Within HSE, rhombohedral La2CoAlO6 in R-3, no. 148 is found to have an electron effective mass of 1.18 electron masses.
tetragonal Sr2CoOsO6(100) surface in I4/m, no. 87 (5.5 Å thick film) was studied in r²SCAN+rVV10 (remark: doubtful: it includes the strain energy of another functional's geometry), where its surface energy equals 1.38 J/m².
Within r²SCAN+SOC, tetragonal HfPd4Zn5(110) surface in P4/mmm, no. 123 (8.7 Å thick film) (remark: doubtful: it includes the strain energy of another functional's geometry) is found to have a surface energy of 1.42 J/m².
Within r²SCAN, tetragonal Ba4InO(001) surface in I4_1/a, no. 88 (18.0 Å thick film) is found to have a density of states within about 0.2 eV of the Fermi level of 1.009 states/eV per atom.
A neutral Se-on-Cr antisite defect in orthorhombic CrAsSe in Pca2_1, no. 29 (24 atoms per supercell, pure elements as reference) was studied in r²SCAN, where its formation energy equals 2.56 eV.
Within GGA-PBEsol, tetragonal CaMgGa2Al in I-4m2, no. 119 is found to have a lowest optical phonon at the zone centre (negative if imaginary) of 104.8 cm⁻¹.
Within r²SCAN, an O atom occupying a Cl lattice site (3-fold site) in orthorhombic Y2NCl3 in Pbcn, no. 60 (sublattice concentration 1/12) is found to have a net spin moment of the cell of 1 μB and a largest spin moment on one atom of 0.763 μB.
Sc4CBiPb in Cmcm was studied in r²SCAN+rVV10+SOC, where its density of states within about 0.4 eV of the Fermi level equals 0.606 states/eV per atom.
tetragonal Y4Ga2N(001) surface in I4/mmm, no. 139 (7.4 Å thick film) was studied in r²SCAN+D3(BJ)+SOC, where its density of states within about 0.2 eV of the Fermi level equals 0.523 states/eV per atom.
tetragonal MgPt5Pd2(100) surface in I4/mmm, no. 139 (5.8 Å thick film) was studied in GGA-PBEsol, where its surface energy equals 2.17 J/m².
Within GGA-PBEsol, a Pt atom occupying a Pd lattice site in tetragonal Ca3PdAg2 in P4/mmm, no. 123 (sublattice concentration 1/4) is found to have a substitution energy of -0.46 eV.
Within PET-OMat-S+D3(BJ) (machine-learned potential), a neutral Se self-interstitial in triclinic ordered In0.875Ga0.125Se0.5S0.5 in P1, no. 1 (32 atoms per supercell, pure elements as reference) is found to have a formation energy of 1.25 eV.
Within HSE, trigonal SrMnTeO6 in P312, no. 149 is found to have a largest spin moment on one atom of 2.750 μB.
Within HSE, monoclinic Y3Cu4Zn2(010) surface in C2/m, no. 12 (6.4 Å thick film) (remark: doubtful: it includes the strain energy of another functional's geometry) is found to have a surface energy of 1.24 J/m².
A Mg atom occupying an Au lattice site in tetragonal AuCu2SbS4 in I-42m, no. 121 (sublattice concentration 1/4) was studied in GGA-PBEsol, where its substitution energy equals -2.57 eV.
Within r²SCAN, the (010) surface of RbK2Cl3 in Immm (6.4 Å film) is found to have a mean distance to the nearest neighbour of 3.146 Å, a distance between the film's outermost nuclei of 3.452 Å and a shortest distance between two atoms of 3.116 Å.
tetragonal Nb6WPd(100) surface in I4/mmm, no. 139 (11.4 Å thick film) was studied in GGA-PBEsol, where its density of states within about 0.2 eV of the Fermi level equals 1.065 states/eV per atom.
Within r²SCAN+rVV10, an Au atom occupying a Si lattice site (site 1 of 3) in orthorhombic BaSi2 (sublattice concentration 1/32) is found to have a calculated widest gap near the Fermi level of 0.330 eV and a calculated gap between filled and empty levels of 0.330 eV. In the lab, undoped BaSi2 (orthorhombic BaSi2 type, Pnma) shows a band gap of 1.3 eV (300 K, indirect).
A Ta atom occupying a Li lattice site in ferroelectric LiNbO3 (sublattice concentration 1/14) was studied in r²SCAN, where its lattice constant a equals 5.164 Å, its lattice constant c equals 13.97 Å, its mean distance from the doped site to its 6 nearest neighbours equals 1.998 Å and its change in volume per atom equals 1.644 %.
Within GGA-PBEsol, a Re atom occupying a Mn lattice site in tetragonal MnAgAl2 in P4/mmm, no. 123 (sublattice concentration 1/8) (remark: doubtful: it relaxed to a cell whose proportions differ from the given one's by over 8%) is found to have a density of states within about 0.4 eV of the Fermi level of 0.523 states/eV per atom, a spin polarisation near the Fermi level of -42.84 %, a net spin moment of the cell of 11.3 μB and a largest spin moment on one atom of 1.900 μB.
B19 TiAu(100) surface (4.6 Å thick film) was studied in AM05 (remark: doubtful: it includes the strain energy of another functional's geometry), where its surface energy equals 1.86 J/m².
orthorhombic NbMo4(010) surface in Fmmm, no. 69 (6.7 Å thick film) was studied in LDA, where its density of states within about 0.2 eV of the Fermi level equals 1.003 states/eV per atom.
hexagonal Mg5Bi in P-62m, no. 189 was studied in r²SCAN, where its volume equals 23.8 Å³ per atom.
Within GGA-PBEsol, tetragonal RhCo6Pt in P4/mmm, no. 123 is found to have a lattice constant a of 3.595 Å and a lattice constant c of 7.155 Å.
hexagonal NbAu2(11-20) surface in P6/mmm, no. 191 (11.6 Å thick film) was studied in PET-OMat-S (machine-learned potential), where its surface energy equals 1.62 J/m².
Within r²SCAN, tetragonal BaMg2PtSi in I4mm, no. 107 is found to have a density of states within about 0.4 eV of the Fermi level of 0.383 states/eV per atom.
Within r²SCAN+rVV10, a Sb atom occupying a Sn lattice site (site 1 of 2) in orthorhombic MgSnO2 in Pmm2, no. 25 (sublattice concentration 1/6) (remark: doubtful) is found to have a substitution energy of 1.52 eV.
Within r²SCAN, hexagonal Nb3NiS6 in P6_322, no. 182 is found to have a density of states within about 0.4 eV of the Fermi level of 0.407 states/eV per atom, a spin polarisation near the Fermi level of 11.17 % and a largest spin moment on one atom of 1.194 μB.
Within PET-OMAD-S (machine-learned potential), tetragonal Ag2Cu3 in P4/mmm, no. 123 is found to have a bulk modulus of 134 GPa.
Within PET-MAD-S 1.6 (machine-learned potential), monoclinic Ti4W in P2_1/m, no. 11 is found to have a bulk modulus of 117 GPa.
Within r²SCAN, Ti2V13W12 in Cm (far pair) is found to have a shortest distance between the two Ti atoms of 4.397 Å.
N substituting for O (3-fold site) in InCu7O4 in C2/m (12.5% N) was studied in r²SCAN, where its lattice constant a equals 6.631 Å, its lattice constant b equals 5.812 Å, its lattice constant c equals 8.813 Å, its mean distance from the doped site to its 3 nearest neighbours equals 1.819 Å and its change in volume per atom equals -2.070 %.